First-principles data

Calculations on α-SnO (P4/nmm) with r2SCAN+D3(BJ)-ATM yield a lowest zone-center optical phonon frequency (negative if imaginary) of 115.8 cm^-1.